First-principles data

## 4H-carborundum (space group #186), Ti$_{Si}$–Ga$_{Si}$ center, 4H phase, S = 1/2 center at the Si h site and Si k site, net charge 0 e, local symmetry close to Cs
DD-PBE0 on HSE06 geometries results
remark: probably depends on the cell's size
total spin population on the C atoms: 0.93 electrons
total spin population on the Ga atoms: 0.03 electrons
total spin population on the Si atoms: 0.05 electrons
total spin population on the Ti atoms: 0.00 electrons